{"compound": "Mg5Pt6Al", "space_group": "Immm", "system": "neutral Pt-on-Mg antisite (site 2 of 3), 24-atom cell, from the pure elements", "method": "PET-MAD-S 1.6 (machine-learned potential)", "defect formation energy [eV]": 1.54}
{"compound": "Rh4Sn5", "space_group": "#69", "system": "neutral tin-on-rhodium antisite (Sn_Rh) (site 3 of 3), supercell size: 36 atoms, chemical potential limit: Rh-rich", "method": "PBEsol", "defect formation energy [eV]": 2.67}
{"compound": "AgInGeO4", "space_group": "#82", "system": "neutral silver-on-germanium antisite (Ag_Ge), 28-atom supercell, elemental reference states", "method": "SOGGA11", "remark": "doubtful: it includes the strain energy of another functional's geometry", "defect formation energy [eV]": 6.61}
{"compound": "alpha-CaB2H8", "space_group": "#70", "system": "neutral hydrogen vacancy defect (Vac_H) (site 1 of 2), 44-atom supercell, elemental reference states", "method": "PBEsol", "defect formation energy [eV]": 1.92}
{"compound": "YSc2In3N6", "space_group": "P4mm", "system": "neutral In-on-Y antisite, 48-atom cell, from the pure elements", "method": "PBEsol", "defect formation energy [eV]": 3.85}
{"compound": "In3Ga3P2Sb4", "space_group": "#8", "system": "neutral phosphorus vacancy defect (Vac_P) (site 1 of 2), 36-atom supercell, elemental reference states", "method": "PBEsol", "defect formation energy [eV]": 1.15}
{"compound": "YPtAs", "space_group": "#194", "system": "neutral arsenic-on-platinum antisite (As_Pt), 36-atom supercell, elemental reference states", "method": "PBEsol", "defect formation energy [eV]": 2.12}
{"compound": "Mg4Rh2AuCu", "space_group": "#166", "system": "neutral rhodium vacancy defect (Vac_Rh), 32-atom supercell, elemental reference states", "method": "HSE06", "remark": "doubtful: it includes the strain energy of another functional's geometry", "defect formation energy [eV]": 1.16}